Computed values

- β-Si3N4(0001) surface terminated with 6.0 OH nm⁻² and 6.0 NH nm⁻², tetrakis(dimethylamido)hafnium adsorbed on a full inhibitor layer of bis(dimethylamino)dimethylsilane (bound by SiMe2(NMe2)2 + H* → SiC4H12N* + C2H7N; 2.0 per nm²), 1.50 nm² cell: rev-vdW-DF2//r²SCAN+rVV10 (remark: not checked against measurements; the slab has a lower form) energy of molecular adsorption, with negative values meaning bound -0.54 eV
- clean (110) facet of W, reaction HfCp(NMe2)3 → C11H22HfN3* + H* (by C-H scission; HfCp(NMe2)3 = (cyclopentadienyl)tris(dimethylamido)hafnium) at a full inhibitor layer of butyl(dimethylamino)dimethylsilane (bound by SiMe2(nBu)(NMe2) → SiC8H20N* + ½ H2; 2.0 per nm²), less one molecule per cell,, 1.48 nm² cell: r²SCAN+rVV10 Bader atomic charge of the C atom taking part in the reaction, at the transition state -0.56 e, Bader atomic charge of the H atom taking part in the reaction, at the transition state -0.18 e
- CuAu-I ordered InGaAs2, Mg_i center, an ordered alloy, in the lowest form on its migration path: hybrid DFT (HSE06) (remark: a rival form or path lies close; not checked against measurements) algebraically smallest eigenvalue of P_ij, the elastic dipole tensor, in the +2 charge state with E_F at the valence-band edge (positive if the crystal expands) 6.1 eV, intermediate principal value of the force dipole tensor (elastic dipole, positive for dilation of the crystal) in the +2 charge state, E_F at the valence band top 10.4 eV, maximum eigenvalue of the elastic dipole tensor P_ij for q = +2 and E_F = E_VBM (positive = expansive) 10.4 eV
- gas-phase reaction VO(OMe)3 → VO(OMe)2 + OMe: PBE0-D3(BJ) (remark: not checked against measurements) BDE_298 334.7 kJ/mol, molar reaction entropy Δ_rS_m at 298 K and 1 bar 183 J/(mol K)
- monoclinic Ga2O3, Au_Ga center, octahedral Ga site, charge +2, no free-carrier scattering, 1e20 defects/cm³: r²SCAN + T-matrix and Boltzmann transport (remark: this method missed its lab check on dopants that give free carriers; the defect's scattering is probably a little low; the longest shear waves are probably too slow) average rate of phonon scattering by defects at 1 THz from bond-stiffness changes alone 0.26 ns⁻¹
- Si–N scission reaction between F⁻ and a water-solvated silicon nitride cluster (Si(NH2)2F-NH2), 3 further explicit waters, etchant at 1 mol/L, an alternative to the lowest path found, associative path: ωB97M-V/SMD//B3LYP-D4 (remark: this method missed its lab check; ωB97M-V's Si-N barriers are far below those from measured etch rates) ΔG‡ at 25 °C (maximum rise in G from the reactants or any prior minimum) 81.3 kJ/mol
- amorphous In-Ga-Zn oxide (In:Ga:Zn = 3:1:1), In atom (with a share of the trapped electrons; neighbours O at 2.10, 2.25, 2.28 and 2.29 Å; nearest metal In at 2.78 Å; 4.9 Å from the defect) at interstitial H (charge -1; as a hydroxyl; nearest metals Zn at 2.5 Å, Ga at 2.5 Å, Zn at 2.5 Å, In at 2.6 Å and In at 2.8 Å): HSE06 ΔSCF on r²SCAN geometries (remark: not checked against measurements; a learned potential made the glass; it may ionize in a larger cell; metals trap two of the electrons, and in HSE06 such forms are almost never as stable as charge +1; includes a lasting rearrangement of the glass; without the cell's charged background, about 0.2 eV higher per unit of positive charge) E_B(In 3d) − ⟨E_B(In 3d, defect-free film)⟩ -0.29 eV
- O vacancy in a stack of monoclinic HfO2(001) sandwiched between TaN(001) electrodes, 1.9 Å from the electrode's outer plane at interface 2, at a site bonded to 2 Hf + 1 Ta, 7.5×10¹³ per cm²: DFT-PBEsol (remark: one site in one model; includes another atom's leaving its site) Bader electron transfer from the defect to the electrode 0.88
- cubic Y2O3 [Ia-3, cubic], W_i center: DD-RSH-CAM (remark: a lower state may be missing; this method missed its lab check on levels) PL FWHM (300 K, electron capture, initial charge +4) 0.74 eV
- uncovered (0001) face of ruthenium, Cl atom (in ClMoO2; bonded to Mo) of the adsorbed product of the step MoO2Cl2 → MoO2Cl* + Cl*, coverage 0.99 per nm²: r²SCAN ΔSCF on r²SCAN+rVV10 geometries (remark: its lab check passed, but had no case like this; the product may have lower forms) Cl 2p3/2 XPS peak position on a Fermi-referenced binding-energy scale calibrated with one measured line 198.44 eV
- amorphous InGaZnO4 generated with a cooling rate of 270 K/ps, O atom (bonded to 2 In and 1 Zn; to 3 In and 1 Zn without the defect; 3.87 Å from the defect) at interstitial H (charge -1; as a hydroxyl; nearest metals Ga at 2.5 Å, Ga at 2.6 Å, Zn at 2.6 Å, In at 2.7 Å and Ga at 2.8 Å): DFT (r2SCAN) (remark: not checked against measurements; a learned potential made the glass; it may ionize in a larger cell; metals trap two of the electrons, and in HSE06 such forms are almost never as stable as charge +1; includes a lasting rearrangement of the glass; without the cell's charged background, about 0.2 eV higher per unit of positive charge; with the core hole its sign may differ) initial-state O 1s core-level shift (CLS) from the mean O binding energy in the defect-free film -0.13 eV, O 1s BE shift (initial state only, same atom, defective minus pristine) -0.03 eV
- breakup of the free negative ion LaCl2I⁻ into LaClI and Cl⁻ fragments: ωB97M-V//ωB97X-D3(BJ) (remark: not checked against measurements) 0 K dissociation energy 3.37 eV
- the gas-phase dissociative electron attachment e⁻ + HfMeF → HfF⁻ + CH3: ωB97M-V//ωB97X-D3(BJ) (remark: not checked against measurements; the spin-orbit correction may lower a closed shell slightly too much) reaction threshold energy from thermochemistry at 0 K 2.93 eV
- (110) surface of NiAl with 1.1 terrace F per nm², etch step *Al + *F → AlF(g) (the Al is an adatom, and takes F from the terrace), 0.92 nm² cell: r²SCAN+rVV10 (remark: not checked against measurements) product desorption energy 2.71 eV
- the gas-phase ion-pair formation e⁻ + RhO → Rh⁺ + O⁻ + e⁻: B2GP-PLYP-D3(BJ)//ωB97X-D3(BJ) (remark: not checked against measurements; an atom's spin-orbit lowering may be too small) reaction threshold energy from thermochemistry at 0 K 10.29 eV
- Mo_2 cluster adsorbed on Cu(111), lowest form found, unreacted with the surface: r²SCAN+rVV10 (remark: this method missed its lab check) per-atom dissociation energy of the supported cluster into isolated adatoms 1.01 eV, E_(N−1) + E_1 − E_N (adsorbed clusters and isolated adatom) 2.02 eV, energy per metal atom referenced to the bulk phase of the metal 2.44 eV, binding energy per atom relative to free atoms (positive = bound) 3.55 eV
- surface reaction Al(C2H5)3I* + ScI2* ⟶ Al(C2H5)2I* + Sc(C2H5)I2* on the Al/Sc-terminated Al3Sc(111) slab: harmonic transition-state theory on r²SCAN+rVV10//rev-vdW-DF2 (remark: the same calculation in rev-vdW-DF2 missed its lab check on barriers; an adsorbate has partly split; the saddle is only one stage's, and another may be higher; DFT didn't follow the whole path) log₁₀(k_−1/s⁻¹), reverse step, per site with θ = 1 for each reacting adsorbate, T = 300 °C 0.6
- a-SiO2 (4.1 OH/nm²), N atom (bonded to 2 C and Al, and to Si of the surface) of intact adsorbed Al(NMe2)3, coverage 0.69 per nm²: PBEsol ΔSCF on r²SCAN+rVV10 geometries (remark: its lab check passed, but had no case like this; one small patch, and a learned potential made the glass; the surface is metastable, as it has a lower form; at best metastable, as a reacted form is lower) N 1s XPS peak position on a binding-energy scale zeroed at the adsorbate-free surface's vacuum level and calibrated with one measured line 404.43 eV
- RuAl [Pm-3m, cubic], Cr_Al center: RPBE + defect scattering theory (remark: not checked against measurements; it's magnetic in only some functionals) Δρ_0/c in the dilute limit 5.00 μΩ cm per at.%
- a-TiO2 (4.1 OH/nm²), (1-ethyl-1,4-cyclohexadiene)(ethylbenzene)ruthenium adsorbed, 1.46 nm² cell: r²SCAN+rVV10 (remark: crowded by its periodic images; one patch of a glass that a learned potential made) supercell dipole moment change due to adsorption, positive when the positive end points to the vacuum 0.54 e Å, vibrational zero-point term in the adsorption energy 0.05 eV, harmonic adsorption entropy at 250 °C and 1 bar -199 J/(mol K)
- gas-phase DEA reaction AsH2Cl + e⁻ → AsHCl + H⁻: ωB97M-V//ωB97X-D3(BJ) (remark: not checked against measurements) reaction threshold energy from thermochemistry at 0 K 2.15 eV
- [MoO4]2- + C6H5NO2 = [MoO3(C6H4NO2)(OH)]2- (aqueous), ligand, in any protonation state: picolinate: LC-ωPBE-D3(BJ)/SMD//B3LYP-D4 with no outer waters (remark: not checked against measurements, and ωB97M-V/SMD's mean absolute error on binding constants is 8.1 log units) log K value for the reaction at 25 °C -2.4
- W native oxide, modeled as a-WO3 with 4.1 OH/nm², reaction HfCp(OMe)3 → Hf(C5H5)(OMe)2* + OMe* (HfCp(OMe)3 = (cyclopentadienyl)trimethoxohafnium), 1.46 nm² cell: optB88-vdW//r²SCAN+rVV10 (remark: r2SCAN+rVV10 missed its lab check on barriers; a lower path may exist; a structure isn't fully relaxed; one patch of a glass that a learned potential made; other bonds change too; the adsorbed molecule has a nearly broken bond) reaction barrier from the adsorbed state 0.42 eV
- BH2OH(ads) → BHOH(ads) + H(ads) on the Mo(110) surface: harmonic transition-state theory on RPBE//rev-vdW-DF2 log10(k_1/s⁻¹), forward step, T = 200 °C 12.3, log10(k_1/s⁻¹), forward step, T = 300 °C 12.5, log10(k_1/s⁻¹), forward step, T = 400 °C 12.6, log₁₀(k_−1/s⁻¹), reverse step, per site with θ = 1 for each reacting adsorbate, T = 300 °C 9.0, common logarithm of the reaction probability per molecule striking the surface from the gas at 300 °C 0.0
- Hf(HN(CH3)2)(N(CH3)2)2(NH) adsorbed on Hf/N-terminated HfN(100): rev-vdW-DF2 (remark: the program warned about an electronic state) shortest Hf–N bond length between adsorbate and surface 2.17 Å, shortest Hf-Hf bond length at the adsorbate/surface interface 3.13 Å, shortest N–Hf bond length between adsorbate and surface 2.11 Å, maximum Hf–N bond distance in the adsorbate 2.41 Å, maximum C–N bond distance in the adsorbate 1.48 Å
- regular O atom near the interface of HfO2/SiO2 on Si(001), 1.3 Å into the amorphous SiO2 from interface 1, the upper (001) face of Si against SiO2, total charge +1, reaction: H in a bond of the channel → H on the interface's O: HISS + transition-state theory with a kT/h prefactor (remark: one path at one site in one model; not checked against measurements) zero-point-corrected log10 of the reverse reaction rate in s⁻¹ at 125 °C -5.0, zero-point-corrected log10 of the reverse reaction rate in s⁻¹ at 400 °C 2.6
- O vacancy near the interface between amorphous HfO2 and monolayer MoS2, HfO2 on top, 1.1 Å into the amorphous HfO2 from interface 1, total charge +1, reaction: H in the O vacancy → the vacancy + H on a nearby anion: HISS + transition-state theory with a kT/h prefactor (remark: one path at one site in one model; may include a change elsewhere in the stack; not checked against measurements) order of magnitude, log10(k/s⁻¹), of the forward rate with zero-point vibrational energy correction at 125 °C 0.9, order of magnitude, log10(k/s⁻¹), of the forward rate with zero-point vibrational energy correction at 400 °C 6.0, zero-point-corrected log10 of the reverse reaction rate in s⁻¹ at 125 °C 9.8, zero-point-corrected log10 of the reverse reaction rate in s⁻¹ at 400 °C 11.3
- surface reaction SiF3N(CH3)2_ads → N(CH3)2_ads + SiF3_ads on Mo3Si(110), Si termination: RPBE//rev-vdW-DF2 (remark: DFT didn't follow the whole path) transition-state level on the energy profile, with the gas-phase reactant as zero 0.96 eV
- gaseous Ir(NMe2)3⁺, doublet, cation of: tris(dimethylamido)iridium: ωB97X-D3(BJ) center-to-ligand Ir-N separation 1.849 Å, bond angle ∠(N–Ir–N) 120 deg
- TS1 for In–Sb cleavage by H3PO4 in the InSb cluster model InCl2(H2O)-SbH2 in aqueous solution, 3 further explicit waters, etchant at 1 mol/L, a path on which the metal first binds the new group; at this point: In-O forms: ωB97M-V/SMD//B3LYP-D4 Wiberg bond index of the In–Sb bond to the leaving group 0.99, intrinsic atomic orbital (IAO) charge on the In center 0.94 e, IAO atomic charge on the departing Sb atom 0.18 e, WBI(In–O, forming) 0.14
- amorphous In-Ga oxide (In:Ga = 2:1), O atom (bonded to 3 In and 1 Ga at 1.83 to 2.60 Å) (the lower in coupling of 2 such), defect-free, quenched sample 2: r²SCAN with semicore states (remark: such values missed their lab check; a learned potential made the glass) nuclear quadrupole coupling constant C_Q of ¹⁷O -3.94 MHz
- the gas-phase dissociative ionization e⁻ + CaCl → Ca + Cl⁺ + 2 e⁻: PBE0-D3(BJ)//ωB97X-D3(BJ) (remark: not checked against measurements) reaction threshold energy from thermochemistry at 0 K 17.27 eV